First-principles data

r2SCAN ΔSCF on r2SCAN+rVV10 geometries predicts that a W atom (in F5W; bonded to 5 F, and to 2 O of the surface) of the adsorbed product of the step WF6 → WF5* + F* on MgO(100) (clean surface) (adsorbed at a surface density of 0.71 × 10¹⁴ per cm²) (remark: not checked against measurements; the product may have lower forms; less sure, as electrons probably drifted into a level that the hole pulls down; less sure for a transition metal in a compound) has a W 4f7/2 chemical shift referenced to the tungsten atom bonded to 6 F in the free WF<sub>6</sub> molecule of -4.90 eV and an electronic relaxation part of the tungsten 4f7/2 XPS shift, referenced to W attached to 6 F in WF<sub>6</sub> vapour of -1.53 eV.

PBEsol ΔSCF on r2SCAN+rVV10 geometries gives a W atom (in F5W; bonded to 5 F, and to Al of the surface) of the adsorbed product of the step WF6 → WF5* + F* on adsorbate-free Al (111) facet (adsorbed at a surface density of 0.91 × 10¹⁴ per cm²) (remark: not checked against measurements; the product may have lower forms; less sure for a transition metal in a compound) a XPS chemical shift of W 4f7/2 vs. W bonded to 6 F in WF<sub>6</sub>(g) (adsorbate-free surface work function added) of -8.37 eV.